Computed values

compound & case & theory & remark & result \\
\hline
amorphous indium gallium zinc oxide with an atomic ratio of In:Ga:Zn = 2:1:2 & Zn atom (bonded to 4 O; 3.66 Å from the defect) at an O vacancy (charge +2; the missing O was bonded to 2 In, 1 Ga and 1 Zn; nearest metals Ga at 2.1 Å, Zn at 2.4 Å, In at 2.4 Å, In at 2.6 Å and Ga at 3.2 Å) & LAK on r²SCAN geometries & such values missed their lab check; a learned potential made the glass & ⁶⁷Zn NMR quadrupolar coupling parameter C_Q -26.8 MHz \\
amorphous In-Ga-Zn oxide (In:Ga:Zn = 3:1:2) & Zn atom (bonded to 4 O; 3.67 Å from the defect) at interstitial H (charge -1; as a hydroxyl; nearest metals Zn at 2.4 Å, Zn at 2.4 Å, Zn at 2.5 Å, In at 2.8 Å and In at 2.9 Å) & HSE06 on r²SCAN geometries & such values missed their lab check; a learned potential made the glass; metals trap two of the electrons, and in HSE06 such forms are almost never as stable as charge +1; the sign means little, as η is near 1 & ⁶⁷Zn NMR quadrupolar coupling parameter C_Q -9.3 MHz \\
amorphous ternary oxide containing indium and zinc in a mole ratio of 1 to 1 & Zn atom (bonded to 4 O; 3.16 Å from the defect) at interstitial H (charge +1; as a hydroxyl; nearest metals In at 2.5 Å, In at 2.7 Å, In at 2.7 Å, Zn at 2.8 Å and Zn at 2.9 Å) & r2SCAN & such values missed their lab check; a learned potential made the glass; includes a lasting rearrangement of the glass & ⁶⁷Zn NMR quadrupolar coupling parameter C_Q -14.1 MHz; electric field gradient asymmetry parameter 0.71 \\
amorphous In-Ga-Zn oxide (In:Ga:Zn = 1:1:2) & Zn atom (bonded to 4 O at 1.99 to 2.04 Å), defect-free, quenched sample 3 & HSE06 on r²SCAN geometries & such values missed their lab check; a learned potential made the glass & ⁶⁷Zn NMR quadrupolar coupling parameter C_Q 24.7 MHz \\
a-InGaZnO4 (cooling rate 3 K/ps) & Zn atom (bonded to 4 O; 3.41 Å from the defect) at interstitial H (charge -1; as a hydroxyl; nearest metals Ga at 2.4 Å, In at 2.6 Å, Ga at 2.7 Å, Ga at 2.9 Å and Zn at 3.1 Å) & LAK on r²SCAN geometries & such values missed their lab check; a learned potential made the glass; metals trap two of the electrons, and in HSE06 such forms are almost never as stable as charge +1 & ⁶⁷Zn NMR quadrupolar coupling parameter C_Q -22.6 MHz \\
amorphous In-Ga-Zn oxide (In:Ga:Zn = 1:1:4) & Zn atom (bonded to 4 O; 3.49 Å from the defect) at an O vacancy holding one H (charge -1; as H on metal; the missing O was bonded to 1 In, 1 Ga and 1 Zn; nearest metals Ga at 2.0 Å, In at 2.1 Å, Zn at 2.4 Å, In at 3.2 Å and Zn at 3.5 Å) & r2SCAN & such values missed their lab check; a learned potential made the glass; it may ionize in a larger cell; metals trap two of the electrons, and in HSE06 such forms are almost never as stable as charge +1 & ⁶⁷Zn NMR quadrupolar coupling parameter C_Q -28.0 MHz; electric field gradient asymmetry parameter 0.75 \\
amorphous In-Zn oxide (In:Zn = 1:2) & Zn atom (bonded to 4 O; 2.47 Å from the defect) at an O vacancy holding two H (charge +2; as one H on metal and a hydroxyl; the missing O was bonded to 2 In and 2 Zn; nearest metals Zn at 2.0 Å, In at 2.1 Å, In at 2.6 Å, Zn at 3.0 Å and Zn at 3.0 Å) & r2SCAN & such values missed their lab check; a learned potential made the glass & ⁶⁷Zn NMR quadrupolar coupling parameter C_Q 33.9 MHz; electric field gradient asymmetry parameter 0.36 \\
amorphous In-Zn oxide (In:Zn = 1:3) & Zn atom (bonded to 4 O; 3.59 Å from the defect) at an O vacancy (charge +2; the missing O was bonded to 4 Zn; nearest metals Zn at 2.4 Å, Zn at 2.5 Å, Zn at 2.6 Å, Zn at 2.6 Å and Zn at 3.3 Å) & HSE06 on r²SCAN geometries & such values missed their lab check; a learned potential made the glass; includes a lasting rearrangement of the glass & ⁶⁷Zn NMR quadrupolar coupling parameter C_Q -28.0 MHz \\